formula & space group & case & functional & volume per atom [Å3/atom] \\
\hline
ZnCrTiSe3S & Imm2 & - & r2SCAN+rVV10 & 20.2 \\
CaCrSb & Pnma, #62 & - & r2SCAN+rVV10 & 24.2 \\
SiNBr & P2_1/c, #14 & - & rev-vdW-DF2 & 20.5 \\
Cr7Ge & R-3m, #166 & - & DFT-r2SCAN & 13.0 \\
Au2IrO3 & P2, #3 & - & DFT-r2SCAN & 13.4 \\
Fe3TiO6 & P1, #1 & - & r2SCAN+U & 10.3 \\
Ta7B2 & Pmmm & - & DFT-r2SCAN & 15.1 \\
Cu3GaTe4 & I-42m, #121 & - & r2SCAN+rVV10 & 25.6 \\
Na3Ni7Al6O24 & Amm2, #38 & - & DFT-r2SCAN & 10.9 \\
Cu2FeRh3O7 & R3m, #160 & - & r2SCAN+U & 11.5 \\
MgZnS2 & I-42d & - & r2SCANh & 21.1 \\
Pd5Hg8Te2 & P-4m2 & - & r2SCAN+rVV10 & 22.1 \\
BiMnF6 & P-1, #2 & - & r2SCAN+U+rVV10 & 12.9 \\
ZnFeZrS7 & Pm, #6 & non-spin-polarized & r2SCAN+rVV10 & 17.8 \\
BiTeS2 & R3m, #160 & non-spin-polarized & r2SCAN+rVV10 & 27.2 \\
KTiTe2 & R-3m, #166 & - & r2SCAN+rVV10 & 29.7 \\
Ga4O3 & C2/m, #12 & - & DFT-r2SCAN & 13.2 \\
CsMn2SbBr2 & Cm, #8 & - & DFT-r2SCAN & 31.9 \\
TiVO4(NO3) & P2_1/m, #11 & - & r2SCAN+rVV10 & 13.2 \\
Mn2Fe2OsF15 & R-3c & - & r2SCAN+U & 13.4 \\
Mg3Mn2N4 & C2/m, #12 & - & DFT-HSE06 & 10.8 \\
Pt3CuGe4 & Pm, #6 & - & r2SCAN+rVV10 & 15.9 \\
InW6O6 & P-31m, #162 & - & DFT-r2SCAN & 15.0 \\
Ca2NiMoO6 & C2/m, #12 & - & r2SCAN+U & 11.5 \\